First-principles data

Formula; Symmetry; System; Functional; Remark; Dislocation binding energy for a Fermi level 0.16 eV above the valence band maximum, positive if attractive [eV]; Dislocation binding energy for a Fermi level 0.42 eV above the valence band maximum, positive if attractive [eV]
Si (elemental silicon); Fd3̄m; substitutional Te on the Si site at the interstitial-type Frank partial dislocation, Burgers vector 1/3⟨111⟩, line along ⟨110⟩, fault plane (111), core structure: 5/7 ring, with every atom fourfold, one defect per 15.4 Å of line; DFT-r2SCAN; this method missed its lab check; 0.85; 1.17